DFT results

Crystal; Space group; Case; Functional; Result; measured
paraelectric LiTaO3; -; -; HSE06@PBE; calculated smallest direct gap 5.141 eV; LiTaO3 (R3c): smallest direct gap 4.9 eV (298 K)
LuAgZnP2; No. 156; +2% uniaxial strain parallel to [0001]; SevenNet-0+D3(BJ) (machine-learned potential); "energy relative to the unstrained cell 2.004 meV/atom; uniaxial stress, positive in tension 1.762 GPa"; -